Computed values

| Crystal | Symmetry | Case | Functional | Remark | Result |
|---|---|---|---|---|---|
| GeSeS | P2$_{1}$/c | N substituting for Se | r²SCAN+rVV10 with HSE06 band edges | - | unpaired electrons (charge 0) 1; unpaired electrons (charge -1) 0.00 |
| stillwellite-type barium borophosphate | - | Ba vacancy | r²SCAN with HSE06 band edges | - | unpaired electrons (charge -1) 1; unpaired electrons (charge -2) 0.00 |
| Li$_{4}$Ca(BO$_{3}$)$_{2}$ | Pnnm | Na substituting for Ca | r²SCAN with HSE06 band edges | further charges may be stable | unpaired electrons (charge 0) 1; unpaired electrons (charge -1) 0.00 |
| YSbSe$_{3}$ | P2$_{1}$/m | Sn substituting for Sb | r²SCAN+rVV10 with HSE06 band edges | - | unpaired electrons (charge +1) 0.00; unpaired electrons (charge 0) 1; unpaired electrons (charge -1) 0.00 |
| ordered MgTe$_{0.75}$S$_{0.25}$ | Pmn2$_{1}$ | F substituting for Te, 2a site at (0, 0.16, 0.61) | r²SCAN+rVV10 with HSE06 band edges | - | unpaired electrons (charge +1) 0.00; unpaired electrons (charge 0) 1; unpaired electrons (charge -1) 0.00 |
| half-Heusler titanium cobalt antimonide | F$\bar{4}$3m | Co vacancy | r²SCAN with HSE06 band edges | - | unpaired electrons (charge +1) 0.00; unpaired electrons (charge -1) 2 |
| Ca3Al2As4 | C2/c | La on Ca's site, site 8f at 0.12 0.37 0.98 | r²SCAN with HSE06 band edges | further charges may be stable | unpaired electrons (charge +1) 0.00; unpaired electrons (charge 0) 1 |
| Al2MoO6 | P42/mnm | Al vacancy | r²SCAN with HSE06 band edges | - | unpaired electrons (charge +1) 0.00; unpaired electrons (charge -2) 1; unpaired electrons (charge -3) 0.00 |